First-principles data

oxygen impurity at the (101̄1)[12̄10] symmetric tilt boundary in hexagonal close-packed ruthenium (one impurity atom per 0.66 nm²) was studied in RPBE (remark: the same calculation in r2SCAN missed its lab check), where its segregation energy at the most stable site, relative to an interstitial site in bulk Ru (negative = favorable segregation) equals -0.77 eV. B at the coincidence boundary between Ru (0001) and 3C-SiC (111) terminated by Si (solute on an Ru site, 1.6 Å from the interface, 0.76 nm²/solute, 4:3 matched surface cells, rotated 30°, SiC strained by 1.4%/1.4%) was studied in r2SCAN meta-GGA (remark: not checked against measurements; an idealized interface, with no sites tried inside the SiC), where its segregation energy relative to an interstitial site in bulk Ru (negative = favorable segregation) equals 0.01 eV. C solute at the Ru(0001)∥bcc-Ta(110) CSL interface (one solute per 0.76 nm² of interface, lattice-matched at 6:5 surface cells with a 19.5° twist, mismatch strain of 0.2% and -1.8% taken up by Ta) was studied in RPBE (remark: not checked against measurements; an idealized interface, with no sites tried inside the Ta), where its segregation energy at the most stable site, relative to an interstitial site in bulk Ru (negative = favorable segregation) equals -1.61 eV. Within RPBE+D4, interfacial O in the Ru(0001)/two-layer graphene coincidence supercell (solute coverage of one atom per 0.82 nm², surface unit cells matched 13:16, relative rotation 13.9°, -1% and -1% strain on graphene) (remark: not checked against measurements; an idealized interface, with no sites tried inside the graphene) is found to have a segregation energy at the most stable site, relative to an interstitial site in bulk Ru (negative = favorable segregation) of -3.20 eV. C at the coincidence interface of Ru(0001) with β-Si3N4(0001) (most stable interstitial site, one solute atom per 1.58 nm², matched at 25:3 surface cells, rotated by 30°, Si3N4 strained by 2.6% and 2.6%) was studied in r2SCAN meta-GGA (remark: not checked against measurements; an idealized interface, with no sites tried inside the Si3N4), where its segregation energy relative to an interstitial site in bulk Ru (negative = favorable segregation) equals -1.25 eV. N at the coincidence interface of Ru(0001) with N-terminated WC-type TaN(0001) (Γ = 1/1.01 atoms/nm², 16:13 interface supercell, twisted by 13.9°, TaN lattice strained 2.2% and 2.2%) was studied in r2SCAN meta-GGA (remark: not checked against measurements; an idealized interface, with no sites tried inside the TaN), where its segregation energy at the most stable site, relative to an interstitial site in bulk Ru (negative = favorable segregation) equals -0.78 eV. Within r2SCAN meta-GGA, interfacial N at coincident Ru(0001)/TiN(001) (solute on an Ru site, 1.4 Å from the interface, 1.01 nm²/solute, 16:11 matched surface cells, rotated 4.3°, TiN strained by 3.1%/-0.2%) (remark: not checked against measurements; an idealized interface, with no sites tried inside the TiN) is found to have a segregation energy relative to an interstitial site in bulk Ru (negative = favorable segregation) of -0.88 eV. C at the Ru(0001)/N-terminated wurtzite AlN(0001̄) coincidence interface (Γ = 1/0.76 atoms/nm², 4:3 interface supercell, twisted by 30°, AlN lattice strained 0.5% and 0.5%) was studied in RPBE (remark: not checked against measurements; an idealized interface, with no sites tried inside the AlN), where its segregation energy at the most stable site, relative to an interstitial site in bulk Ru (negative = favorable segregation) equals -0.58 eV. O at the coincidence interface of Ru(0001) with O-terminated α-quartz SiO2(0001) (Γ = 1/0.82 atoms/nm², 13:4 interface supercell, twisted by 13.9°, SiO₂ lattice strained -0.9% and -0.9%) was studied in RPBE (remark: not checked against measurements; an idealized interface, with no sites tried inside the SiO2), where its segregation energy at the most stable site, relative to an interstitial site in bulk Ru (negative = favorable segregation) equals -3.30 eV. N at the coincidence interface of Ru(0001) with Ti(0001) (one solute atom per 1.01 nm², matched at 16:13 surface cells, rotated by 13.9°, Ti strained by 2.2% and 2.2%) was studied in DFT (PBEsol) (remark: not checked against measurements; an idealized interface, with no sites tried inside the Ti), where its segregation energy at the most stable site, relative to an interstitial site in bulk Ru (negative = favorable segregation) equals -3.72 eV. B at the coincidence interface of Ru(0001) with Al-terminated α-Al2O3(0001) (solute on an Ru site, 1.5 Å from the interface, 0.76 nm²/solute, 3:1 matched surface cells, rotated 30°, Al₂O₃ strained by -1.6%/-1.6%) was studied in r2SCAN meta-GGA (remark: not checked against measurements; an idealized interface, with no sites tried inside the Al2O3; the cell's two interfaces act on each other across the thin layer; a lower structure may exist), where its segregation energy relative to an interstitial site in bulk Ru (negative = favorable segregation) equals -0.37 eV.